Simulation summary

compound	space group	system	theory	remark	anisotropic ¹⁸³W hyperfine coupling constant b (A∥ = a + 2b) [MHz]
HfZrO4	Pc, No. 7	complex of Si on the Hf site and W on the Hf site, polar orthorhombic phase, Hf and Zr in alternate (001) planes, charge +1, spin 1/2, about C1 symmetry, nucleus: W with 7 O at 1.87 to 2.36 Å, part of the defect and with the most spin	HSE06 hybrid DFT	transition-metal guests' couplings missed their lab check; the orbital term is left out, and may be large; the isotropic part lacks core polarization; in a test radical the isotropic part was over 25% off the all-electron value	-35.8
baddeleyite-type HfO2	-	complex of Si on the Hf site and W on the Hf site, charge -2, spin 1, about C1 symmetry, nucleus: W with 6 O at 2.02 to 2.24 Å, part of the defect and with the most spin	r2SCAN on HSE06 geometries	transition-metal guests' couplings missed their lab check; may be spin-contaminated; the orbital term is left out, and may be large; the isotropic part lacks core polarization; in a test radical the isotropic part was over 25% off the all-electron value	2.12